First-principles data

r2SCAN+SOC predicts that TaNb2Ge2 (P4/mbm) (remark: doubtful: it includes the strain energy of another functional's geometry) has a formation energy per atom of -0.46 eV per atom. r2SCAN+D3(BJ) gives Y2PtTe (R-3m) a formation energy per atom of -1.44 eV per atom. GGA-PBEsol gives Sr2Pd (Pnma) a formation energy per atom of -0.40 eV per atom. revTPSS gives InPS3 (Immm) (remark: doubtful: it includes the strain energy of another functional's geometry) a formation energy per atom of -0.23 eV per atom. rev-vdW-DF2 gives Sn3PtS8 (P2/m) a formation energy per atom of -0.52 eV per atom. r2SCAN meta-GGA gives K2CdGeSe4 (I-42m) a formation energy per atom of -0.96 eV per atom. DFT-LDA predicts that ordered Cr3Sn0.75Si0.25 (Fm-3) (remark: doubtful: it includes the strain energy of another functional's geometry) has a formation energy per atom of 0.09 eV per atom. r2SCAN+D3(BJ)-ATM predicts that TiMo3S4Se2Te2 (Cm) (remark: doubtful: it includes the strain energy of another functional's geometry) has a formation energy per atom of -0.84 eV per atom. SevenNet-l3i5 (machine-learned potential) predicts that ordered Ta5Mo0.5W0.5Co4 (I4/mmm) has a formation energy per atom of -0.16 eV per atom. GGA-PBEsol gives Ba3As2S8 (P-3m1) a formation energy per atom of -1.11 eV per atom. r2SCAN meta-GGA predicts that K6Na6BiSb3 (Cm) (remark: doubtful: it includes the strain energy of another functional's geometry) has a formation energy per atom of -0.55 eV per atom. HSE06 hybrid DFT gives MnFe3Co (Imm2) (remark: doubtful: it includes the strain energy of another functional's geometry) a formation energy per atom of 0.47 eV per atom.